Computed values

Sc2Co2Sn (Cmmm); r2SCAN; electrons per atom (filled shells, Sn 5p) 3.1; band centre from the Fermi level (filled shells, Sn 5p) -2.88 eV